DFT results

compound	space group	system	theory	remark	result
WPt2	Immm	Zn substituting for Pt, 1 in 18	vdW-DF3-opt2	-	DOS near E_F (about ±0.4 eV) 0.518 states/eV per atom
YScGe₂	Pmc2₁, no. 26	-	HSE12	-	DOS near E_F (about ±0.2 eV) 0.330 states/eV per atom
RbAuO2	P21/m	-	OFR2	-	calculated band-gap energy 1.65 eV
AgGaS2	Pna21	(010) surface, 4.0 Å film	r²SCAN+D3(BJ)-ATM	-	electron affinity 3.51 eV
K₂SbBr₅	C2, no. 5	-	HSE	-	calculated band-gap energy 2.19 eV
gallium antimonide (0001) surface	R-3m, no. 166	film thickness 14.2 Å	DFT-LDA	-	DOS near E_F (about ±0.2 eV) 0.637 states/eV per atom
Hg₃S₂Se (010) surface	Cc, no. 9	film thickness 19.0 Å	r²SCAN	-	nearest-neighbor distance averaged over all atoms 2.549 Å; height difference between the highest and lowest nuclei in the film 17.45 Å; minimum atomic pair distance r_min 2.485 Å
Ti₃Nb₁₃	Amm2, no. 38	scandium-for-niobium substitution (site 3 of 7), site fraction 1/26	HSE	doubtful: the cells may differ in a second way, such as a distortion that only some of them made, so their differences needn't come from the stated change	substitution energy E_sub 0.49 eV